Calculated properties

Ti4C3N in R-3m, (11-20) surface, 4.5 Å film by DFT (PBEsol) => surface energy γ 3.9 J/m²
tantalum hemicarbide (Ta2C) in No. 60, (001) surface, t_film = 5.4 Å by SevenNet-l3i5 (machine-learned potential) => surface energy γ 2.7 J/m²
K4Na2Al2AsP3 in Cm by DFT (PBE) => volume 26 Å^3/atom
Mo2RuN3 in Cc, neutral N vacancy (next to 5 Mo and 1 Ru), 36-atom cell by DFT (PBEsol) => density of states within about 0.4 eV of the Fermi energy 0.528 states/eV per atom